First-principles data

- wurtzite ZnO(101̄0) hydroxylated to 3.0 terminal and 3.0 bridging OH plus 3.0 adsorbed H₂O per nm², O atom (in C9H21O3Ti; bonded to C and Ti; accepting an H bond from O; one of 3 alike) of the adsorbed product of the step O-H* + Ti(OiPr)4 → O-Ti(OiPr)3* + iPrOH, coverage 0.75 per nm²: r²SCAN ΔSCF on r²SCAN+rVV10 geometries (remark: its lab check passed, but had no case like this; the product may have lower forms) binding energy Eb of the oxygen 1s level with respect to the vacuum level of the surface without adsorbates (calibrated to one measured line) 535.80 eV, O 1s binding energy shift relative to the substrate peak 0.85 eV, ΔBE_initial(O 1s) vs. substrate peak -0.08 eV, final-state contribution to the O 1s core-level shift relative to the substrate peak 0.93 eV
- Nb₃Al intermetallic (Pm3̄n, cubic), free-standing 1.01 nm thick (110) film, 11 atomic layers, both faces Nb-terminated and cut 0.92 Å above the next Al layer, 300 K, current along [1-10]: r²SCAN (remark: not checked against measurements; magnetic here, unlike the bulk, perhaps spuriously; functionals differ widely on its moments; another spin state competes) ballistic conductance per unit width G/W 7.76 G₀/nm, specific ballistic conductance Gb/A 0.594 ×10¹⁵ S/m², conductance per unit cross section relative to bulk in the ballistic limit 0.594, σ/σ_bulk (same constant τ) 0.522, relative contribution of the majority spin channel to the total ballistic conductance 47 %
- amorphous GaZnO_x (Ga/Zn = 1/2), O atom (bonded to 1 Ga and 3 Zn; 3.12 Å from the defect) at an O vacancy (charge 0; the missing O was bonded to 3 Ga; nearest metals Ga at 1.4 Å, Ga at 1.7 Å, Ga at 2.4 Å, Zn at 3.4 Å and Zn at 3.7 Å): r²SCAN (remark: not checked against measurements; a learned potential made the glass; includes a lasting rearrangement of the glass; with the core hole its sign may differ) O 1s binding energy shift in the initial-state approximation, relative to the O mean in the pristine film 0.13 eV, initial-state O 1s core-level binding energy shift relative to the same atom in the defect-free structure 0.12 eV
- a-HfO₂ with OH coverage of 6.7 nm⁻², O atom (in C7H12HfNO; bonded to H and Hf, and to Hf of the surface) of the adsorbed product of the step O-Hf(C5H5)(NMe2)2* + H2O → O-Hf(C5H5)(NMe2)(OH)* + HNMe2 (earlier: HfCp(NMe2)3 binds at O-H and loses NMe2 as HNMe2), coverage 0.84 per nm²: PBEsol ΔSCF on r²SCAN+rVV10 geometries (remark: not checked against measurements; one small patch, and a learned potential made the glass; the product may have lower forms) O 1s CLS relative to O coordinated to 2 H in an isolated H₂O molecule -3.54 eV
- polar orthorhombic (Pca21) ZrO2 with Ge on 6.25% of the cation sites and Ti on 6.25% of the cation sites, stress-free, one quasi-random Zr28Ge2Ti2O64 cell: HSE (remark: not checked against measurements; the polar phase is strongly distorted; uncertain, as one strain is very soft) bulk modulus (Voigt–Reuss–Hill average) 153 GPa, modulus of rigidity (Hill average) 62 GPa
- uncovered (111) face of CoSi₂ with a terminal silicon–cobalt–silicon trilayer, I atom (in I3Ti; bonded to Ti) of reacted TiI4 (split into I3Ti (on Co and Si) and I (on Co and Si)), coverage 0.91 per nm²: RPBE ΔSCF on r²SCAN+rVV10 geometries (remark: not checked against measurements; other products may be lower) core-level I 3d5/2 binding-energy shift (relative to I bonded to Ti in gaseous titanium tetraiodide, after adding the adsorbate-free surface's work function) -2.27 eV
- oxygen vacancy in amorphous mixed Sn–Zn oxide, metal ratio Sn:Zn = 1:1, mean over 3 sites with 1 Sn + 2 Zn around the O site: HSE (remark: a learned potential made the glass; probably too shallow; leaves out levels buried in the valence band; some of its traps are shallow in r2SCAN, and may ionise in a larger cell) filled KS defect level referenced to the conduction-band minimum, charge 0 -1.25 eV
- fluorinated (110) face of rutile-phase SnO₂ carrying 9.3 fluorine atoms per square nanometer, reaction Sn* + 4 F* + 2 pyridine(g) → Sn vacancy + SnF4(py)2(g) (py = pyridine) at a top Sn atom (originally bonded to 5 O and 1 F), 1.29 nm² cell: RPBE//r²SCAN+rVV10 (remark: not checked against measurements; sensitive to the slab's thickness) energy of the overall reaction per atom removed 1.09 eV
- non-crystalline Ga₂O₃, O atom (neighbours Ga at 1.81 Å (which has 4 O), Ga at 1.82 Å (4 O), Ga at 1.92 Å (3 O); 3.01 Å from the defect) at an O vacancy (charge 0; the missing O was bonded to 3 Ga; nearest metals Ga at 1.6 Å, Ga at 1.6 Å, Ga at 2.7 Å, Ga at 3.1 Å and Ga at 3.6 Å): r²SCAN (remark: such values missed their lab check; a learned potential made the glass) ¹⁷O quadrupole coupling constant (C_Q) 5.40 MHz, η (EFG) 0.13
- indium on the hafnium site near the interface of a-HfO₂ on a-In₃GaZn₂O₈, 0.7 Å into the amorphous HfO2 from interface 2, at a site bonded to 8 O: HISS (remark: one site in one model; a metastable level in HSE06; includes a wider rearrangement of the stack; involves a charge at which the stack's own anions bond to each other; the same calculation in HSE06 missed its lab check) defect level (+1/0) above EV of a-In₃GaZn₂O₈ 1.60 eV
- ZrO₂:(Sr,Mo) in the polar Pca2₁ phase, on 6.25% and 6.25% of cation sites respectively, stress-free, one quasi-random Zr28Sr2Mo2O64 cell, uniform polarization reversal through the tetragonal structure: r²SCAN (remark: not checked against measurements; probably an upper bound) transition-state energy for polarization switching, relative to the initial polar state 2.1 meV per formula unit
- GaAlSb2 (P-4m2), Ca on Ga's site, an ordered alloy: r²SCAN+rVV10 with HSE06 band edges + a hydrogenic model with r²SCAN's band mass (remark: spin-orbit coupling matters here, and is left out; this method missed its lab check) acceptor level (-/0) above Ev 0.02 eV, acceptor level (-/0) below Ec 1.07 eV
- pristine Cu(110) after an uptake of 11.2 Br atoms nm⁻², recoil ejection of Br from the surface, kick along the outward normal to the Br atom, which has 2 Br-Cu bonds to the surface and is outermost, 0.72 nm² cell at 0 K: r²SCAN molecular dynamics (remark: not checked against measurements) est. post-escape outward K.E. of Br (recoil energy 4.446 eV) 0.12 eV, est. post-escape outward K.E. of Br (recoil energy 5.486 eV) 1.36 eV
- aqueous cleavage of the Si-Si bond of SiF3-SiH2PH2 (a cluster model of phosphorus-doped silicon) by HF, 3 further explicit waters, etchant at 1 mol/L, associative path: r²SCAN-D4/SMD//B3LYP-D4 (remark: this method missed its lab check) ΔG‡ at 25 °C (maximum rise in G from the reactants or any prior minimum) 93.1 kJ mol⁻¹, base-10 logarithm of the per-bond Eyring rate in s⁻¹ at 25 °C and an etchant concentration of 1 mol L⁻¹ -3.5
- amorphous Si₃N₄ substrate covered with NH₂ at 4.3 per nm² and NH at 4.3 per nm², etch step (*N)3Si(NH2) + HCl(g) → (*N)3SiCl + NH3(g) (HCl replacing NH2), at the Si that starts bonded to N at 1.72, N at 1.75, N at 1.77 and N at 1.77 Å, whose 1.72 Å bond breaks, 1.16 nm² cell: HSE06-D3(BJ)//r²SCAN+rVV10 with a CCSD(T) cluster correction (remark: r2SCAN+rVV10 missed its lab check on barriers; a higher saddle may lie on the way; its edge-sharing tetrahedra may be unusually reactive; one patch of a glass that a learned potential made; one site of one small amorphous model; the saddle covers only a later part of the step; the saddle covers only part of the step; the surface is metastable, as it has a lower form) activation energy of the reverse reaction starting from the adsorbed products 1.63 eV
- encounter complex of RuCl₂(CO)₃ and SiCl₂ preceding the gas-phase insertion that yields Ru(SiCl₃)Cl(CO)₃, singlet: ωB97X-D3(BJ) r(Ru–Cl) of the scissile bond 2.43 angstrom, Mayer bond order for the ruthenium–chlorine bond that undergoes cleavage in the reaction 0.59, d(Ru–Si) for the bond formed by the reaction 3.32 angstrom, Mayer bond order for the ruthenium–silicon bond established in the course of the reaction 0.00, d(Si–Cl) for the bond formed by the reaction 2.34 angstrom, Mayer bond order for the silicon–chlorine bond established in the course of the reaction 0.64
- amorphous SiO2 with 4.1 OH per nm², reaction O-H* + O-TiBr3* → (O)2TiBr2* + HBr (later ligand exchange; following O-H* + TiBr4 → O-TiBr3* + HBr; the grafted Ti is bonded to one O and one OH of the surface), 1.45 nm² cell: transition-state theory on RPBE//r²SCAN+rVV10 (remark: r2SCAN+rVV10 missed its lab check on barriers; one patch of a glass that a learned potential made) log k (base 10, s⁻¹), 100 °C 6.2, log k (base 10, s⁻¹), 200 °C 7.4, log k (base 10, s⁻¹), 300 °C 8.2, log k (base 10, s⁻¹), 400 °C 8.8
- clean (110) surface of InP, etch step (*Br)(*P)InBr2 → the surface without it + InBr3(g) (InBr3 leaving; once the site has reacted with 3 Br2), 1.47 nm² cell: RPBE//r²SCAN+rVV10 (remark: not checked against measurements; it's only for a move to another site; the saddle may be that of another motion) activation energy Ea 0.65 eV, reverse barrier height referenced to an intermediate 1.25 eV, overall activation energy with desorption included, taken as the largest climb from any state to a later one 0.97 eV
- amorphous InGaO_x (In/Ga = 2/1), O atom (bonded to 4 In; 3.41 Å from the defect) at an O vacancy (charge +2; the missing O was bonded to 2 In and 1 Ga; nearest metals In at 2.0 Å, In at 2.1 Å, Ga at 2.4 Å, In at 2.9 Å and Ga at 3.4 Å): r²SCAN (remark: such values missed their lab check; a learned potential made the glass; includes a lasting rearrangement of the glass) ¹⁷O quadrupole coupling constant (C_Q) -3.26 MHz, η (EFG) 0.75
- amorphous In-Ga-Zn oxide (In:Ga:Zn = 1:4:1), Ga atom (bonded to 4 O; 3.32 Å from the defect) at an O vacancy (charge 0; the missing O was bonded to 2 Ga and 1 Zn; nearest metals Zn at 1.3 Å, Ga at 1.5 Å, Ga at 2.9 Å, Ga at 3.2 Å and Ga at 3.3 Å): HSE06 on r²SCAN geometries (remark: such values missed their lab check; a learned potential made the glass) ⁷¹Ga quadrupole coupling C_Q (eQV_zz/h) -23.0 MHz
- [La(C₃H₂O₄)(OH)(H₂O)₆](aq), distorted dodecahedral, singlet, ligand bound by 1 carboxyl O; ligand, in any protonation state: malonate: B3LYP-D4/C-PCM with no outer waters bond distance d(O–H) for the H with the most positive atomic charge 0.970 angstrom, zero-point vibrational energy 547.3 kJ mol⁻¹, coordination number of La 8
- zinc-blende GaAs (F-43m), Se on As's site next to interstitial H, charge 0, atom: Se with 3 Ga at 2.49 Å, part of the defect: r²SCAN ΔSCF (remark: such values missed their lab check, which had only other elements; one k-point can split like atoms by about 0.3 eV) ΔEB(Se 3d) relative to Se_As (q = +1) -0.68 eV, initial-state contribution to the Se 3d core-level shift relative to substitutional Se on the As site in charge state +1 -0.75 eV, Se 3d XPS shift due to final-state effects (referenced to selenium substituting for arsenic in the +1 charge state) 0.07 eV
- a shorted capacitor of polar (Pca21) HfO2 (111) between Ru(0001) electrodes, 6 cation planes thick, hcp Ru strained to fit the film, abrupt single-domain model, polarization counted from cubic fluorite, with 1 O added for each outermost cation at its top interface, polarized away from the top interface: PBEsol on r²SCAN+rVV10 geometries (remark: not checked against measurements; includes any change in the interface's reconstruction) formation energy of the O-rich interface from the stoichiometric one, referenced to O₂ at 0 K without correction -2.23 eV per O added
- reactant complex of the gas-phase oxidative addition Ru(Me-amd)2(CO) + CH3OH → RuH(Me-amd)2(CH3O)(CO), singlet; Me-amd: N,N'-dimethylacetamidinate: ωB97M-V//ωB97X-D3(BJ) (remark: not checked against measurements) H_rel (298 K, separated reactants as zero) -87.1 kJ mol⁻¹
- amorphous In-Ga-Zn oxide (In:Ga:Zn = 4:2:3), O vacancy holding one H (charge 0; as H on metal; the missing O was bonded to 2 In and 2 Zn; nearest metals In at 1.9 Å, Zn at 2.2 Å, In at 2.3 Å, Zn at 2.3 Å and In at 3.3 Å): LAK on r²SCAN geometries (remark: not checked against measurements; a learned potential made the glass; this form is never the stable one in HSE06) square root of the second central moment of the full EPR spectrum due to In, Ga and H hyperfine interactions 381.3 mT, standard deviation of the complete electron paramagnetic resonance line shape from hyperfine coupling to all indium, gallium and hydrogen nuclei but the single largest contributor 96.3 mT, PR_spin (fraction of cell, ≈170 atoms) 0.044
- amorphous InGaO_x (In/Ga = 1/5), Ga atom (bonded to 4 O; 3.09 Å from the defect) at interstitial H (charge -1; as a hydroxyl; nearest metals Ga at 2.6 Å, Ga at 2.6 Å, Ga at 2.8 Å, Ga at 2.8 Å and In at 3.0 Å): r²SCAN (remark: such values missed their lab check; a learned potential made the glass; the structure isn't a minimum in HSE06; metals trap two of the electrons, and in HSE06 such forms are almost never as stable as charge +1; includes a lasting rearrangement of the glass) ⁷¹Ga quadrupole coupling C_Q (eQV_zz/h) 14.1 MHz, η (EFG) 0.63
- amorphous oxide with a metal composition of In:Ga:Zn = 2:1:1, O atom (neighbours Ga at 1.83 Å (which has 4 O), Zn at 2.04 Å (4 O), In at 2.13 Å (5 O), Zn at 2.32 Å (4 O); 2.01 Å from the defect) at an O vacancy (charge +2; the missing O was bonded to 1 In, 1 Ga and 2 Zn; nearest metals Zn at 1.9 Å, In at 2.4 Å, Zn at 2.8 Å, Ga at 2.8 Å and Ga at 3.6 Å), 1 eV broadening, energy scale calibrated to ZnO's measured peak: r²SCAN with half a core hole (remark: not checked against measurements; a learned potential made the glass; includes a lasting rearrangement of the glass) O K-edge XAS peak cross-section (1st of 3 peaks) 1.46 Mb, O K-edge XANES peak height (absolute cross section, 2nd of 3 peaks) 0.93 Mb, oxygen K-edge X-ray absorption cross section at peak 3 of 3 0.42 Mb
- dissociation of adsorbed SiHCl₃ into SiCl₃* and H* on Si-terminated NiSi₂(111) bearing 7.8 CO per nm², 1.15 nm² cell: r²SCAN+rVV10//rev-vdW-DF2 (remark: the same calculation in rev-vdW-DF2 missed its lab check on clean surfaces' barriers; the layer has a lower arrangement that the search missed; counts from the reactant's rearranged layer; the top may be too high, as its layer is in a higher form than the reactant's; the layer is metastable; only an estimate, as no saddle converged) TS energy vs. gas-phase reactant 1.24 eV
- adsorbate-free Rh(111) surface, ordered monolayer of the alkyne C10H18 (R-C≡CH → RCC* + ½ H2, R = octyl), 4.6 molecules per nm², 2 per cell: rev-vdW-DF2 (remark: this kind of calculation missed its lab check; such changes were mostly too negative) work function shift ΔΦ on coating -1.46 eV
- aluminum nitride (AlN) (P6₃mc, hexagonal), ordered alloy with Be on 1 of 8 Al sites, wurtzite structure, neutral Al7BeN8 cell of symmetry P3m1, in tension along [0001], other stresses relaxed: r²SCAN (remark: the cell distorts with no load, and only one orientation of that was followed) ε_trans along [21̄1̄0] at ε_axial = +15% -1.4 %, ε_trans along [21̄1̄0] at ε_axial = +16.5% -1.4 %, ε_trans along [21̄1̄0] at ε_axial = +17.5% -1.4 %, ε_trans along [21̄1̄0] at ε_axial = +18.8% -1.3 %, ε_trans along [21̄1̄0] at ε_axial = +20% -1.2 %
- HfO₂:(Si,Ce) in the polar Pca2₁ phase, on 3.12% and 3.12% of cation sites respectively, stress-free, one quasi-random Hf30SiCeO64 cell, lowest unconstrained path found for polarization reversal in 32 formula units: LDA (remark: not checked against measurements; the saddle is unconfirmed) transition-state energy for polarization switching, relative to the initial polar state 29.1 meV per formula unit
- the reaction HfH(NH2)Cl2* → Hf(NH2)Cl2* + H* on Hf/N-terminated HfN(100): harmonic transition-state theory on optB88-vdW//rev-vdW-DF2 (remark: the same calculation in rev-vdW-DF2 missed its lab check on barriers) lg(k_fwd/s⁻¹) at 200 °C -1.8, lg(k_fwd/s⁻¹) at 300 °C 0.9, lg(k_fwd/s⁻¹) at 400 °C 2.8, log10 kb (s⁻¹ per site, unit coverages) at 300 °C 9.5